| compound | symmetry | case | method | CBM depth below vacuum [eV] |
|---|---|---|---|---|
| Ba1 O2 Zn1 | P3121, #152 | (10-10)-oriented surface, film thickness 17.0 Å | DFT-LDA | 2.57 |